Crystal, Method, Calculated electronic band gap [eV]
α-UOF₄, DFT-HSE06, 4.66